First-principles data

Task: estimate the DFT (r2SCAN) result for the recoil ejection of O from the surface of (100) surface of TiN, initially bare, where 11.2 N per nm² are each replaced by 2 O (outward normal impulse on the oxygen atom, bound to the surface via 2 titanium neighbors and recessed 0.08 Å from the highest atom, 0.71 nm² simulation cell at 0 K).
Answer: mean length of its O-Ti bonds to the surface before the kick 1.83 Å, Bader effective charge of the struck oxygen atom before momentum transfer -1.11 e and mean partial charge from Bader analysis on the titanium attached to it before momentum transfer 2.13 e